{"formula": "a-SiO2 surface at a coverage of 4.1 OH/nm²", "case": "band of the Si-O stretch of OH bonded to Si (the lower in wavenumber of 2 such; one mode per cell) at the reacting site before the step O-H* + O-Hf(NEtMe)3* → (O)2Hf(NEtMe)2* + HNEtMe (earlier: Hf(NEtMe)4 binds at O-H and loses NEtMe as HNEtMe), 1.5 nm² cell", "xc": "rev-vdW-DF2", "remark": "one small patch, and a learned potential made the glass", "mean internuclear distance r of the bonds taking part in the stretch [angstrom]": 1.643}
{"formula": "(0001)-oriented β-Si3N4 with 6.0 NH2 and 6.0 NH surface species per nm²", "case": "band of the symmetric B-H stretch of BH2 bonded to B and N (2 modes per cell) at the reacting site after the step N-H* + B2H6 → N-B2H5* + H2, 1.5 nm² cell", "xc": "rev-vdW-DF2", "remark": "the product may have lower forms", "mean internuclear distance r of the bonds taking part in the stretch [angstrom]": 1.207}
{"formula": "a-HfO2 surface at a coverage of 6.7 OH/nm²", "case": "band of the O-H stretch of hydrogen-bonded OH bonded to Hf (one mode per cell) at the reacting site before the step O-H* + MoO2Cl2 → O-MoO2Cl* + HCl, 1.2 nm² cell", "xc": "PBEsol", "remark": "one small patch, and a learned potential made the glass", "mean internuclear distance r of the bonds taking part in the stretch [angstrom]": 0.985}
{"formula": "bare Mo(110)", "case": "band of the antisymmetric N-C stretch of CH3 bonded to N (mixed with the rock of CH3 bonded to N; one mode per cell) at the reacting site after the step SiMe3(NMe2) → SiMe3* + NMe2*, 1.1 nm² cell", "xc": "PBEsol", "remark": "the product may have lower forms", "mean internuclear distance r of the bonds taking part in the stretch [angstrom]": 1.462}
{"formula": "a-InGaZnO4 surface at a coverage of 6.9 OH/nm²", "case": "band of the O-H stretch of OH bonded to Ga and In (one mode per cell) at the reacting site before the step O-H* + SiH3(NiPr2) → O-SiH3* + HNiPr2, 1.2 nm² cell", "xc": "r2SCAN+rVV10", "remark": "one small patch, and a learned potential made the glass", "mean internuclear distance r of the bonds taking part in the stretch [angstrom]": 0.965, "interatomic force constant along the bond axis, from the Cartesian Hessian [eV/Å²]": 48.9}
{"formula": "hydroxylated α-Al2O3(0001) (15.3 bridging OH/nm²)", "case": "band of the symmetric Ru-C stretch of CH bonded to two C and Ru (one mode per cell) at the reacting site after the step O-H* + Ru(EtCp)2 → O-Ru(EtCp)* + EtCpH, 1.4 nm² cell", "xc": "r2SCAN+rVV10", "remark": "the product may have lower forms", "mean internuclear distance r of the bonds taking part in the stretch [angstrom]": 2.107, "interatomic force constant along the bond axis, from the Cartesian Hessian [eV/Å²]": 8.9}
{"formula": "(111)-oriented silicon with hydrogen surface termination outside the reaction site", "case": "band of the antisymmetric Ge-H stretch of GeH3 bonded to Si (4 modes per cell) at the reacting site after the step Ge2H6(g) → GeH3* + GeH3* (at two neighbouring top atoms (bare Si and bare Si)), 1.2 nm² cell", "xc": "r2SCAN+rVV10", "remark": "the product may have lower forms", "mean internuclear distance r of the bonds taking part in the stretch [angstrom]": 1.530, "interatomic force constant along the bond axis, from the Cartesian Hessian [eV/Å²]": 15.6}
{"formula": "bare Ru(0001)", "case": "band of the C-H stretch of CH bonded to two C and Co (5 modes per cell) at the reacting site after the step CoCp(CO)2 → Co(C5H5)(CO)* + CO*, 1.0 nm² cell", "xc": "rev-vdW-DF2", "remark": "the product may have lower forms", "mean internuclear distance r of the bonds taking part in the stretch [angstrom]": 1.089}